DFT results

formula & symmetry & theory & result \\
\hline
RhTaO4 & I41md & PBE & volume 11.5 Å³/atom \\
barium carbonate & P63/m & r2SCAN+rVV10 & net moment 0.00 μB/atom \\
Fe2As & Pnma & r2SCAN & energy of formation -0.02 eV/atom \\
LaYFe4 & F-43m & r2SCAN & net moment 1.34 μB/atom \\